Calculated properties

formula; symmetry; theory; result
Fr3WH7; Fmm2; DFT-r2SCAN; "first-neighbor distance r(W–H) 1.78 Å; first-neighbor distance r(Fr–H) 2.96 Å"
TlZnScF6; Imma; DFT-r2SCAN; "first-neighbor distance r(Zn–F) 1.96 Å; first-neighbor distance r(Sc–F) 2.00 Å; first-neighbor distance r(Tl–F) 2.53 Å"
CsBr2; I4/mmm; r2SCAN+rVV10; "distance between nearest bromine atoms 2.50 Å; first-neighbor distance r(Cs–Br) 3.57 Å"
Sr2Pt3GaSi4; P-4m2; DFT-r2SCAN; "first-neighbor distance r(Pt–Si) 2.45 Å; first-neighbor distance r(Ga–Si) 2.55 Å; first-neighbor distance r(Sr–Si) 3.23 Å"